Within GGA-PBEsol, the (21-32) TB in h.c.p. Os (remark: the same calculation in r2SCAN missed its lab check) is found to have a grain boundary energy per unit area of 2.683 J/m2.
tetragonal (P42/nmc) HfO2 with Sn on 6.25% of the cation sites (clamped to the polar phase's (001) plane at -2% biaxial strain, in its own lowest orientation, one quasi-random Hf30Sn2O64 cell) was studied in HSE06 on r²SCAN+rVV10 geometries (remark: not checked against measurements; the tetragonal cell is distorted, and is tetragonal only on average), where its calculated band gap Eg (counting any defect levels) equals 6.07 eV.
CHNH2(ads) → CNH2(ads) + H(ads) on the Mo(110) surface was studied in rev-vdW-DF2 (remark: not checked against measurements), where its energy change of the surface reaction, each species adsorbed on its own equals -0.54 eV.
Within HSE, the V_{O}-H_{i} complex in monoclinic HfO2 (charge-state-specific ground-state geometry) (remark: not checked against measurements) is found to have a relaxation volume in charge state -2 with the Fermi level at the valence band maximum of 2.4 Å^3 and an Ω_rel for q = -2 with EF at the conduction-band minimum of 2.3 Å^3.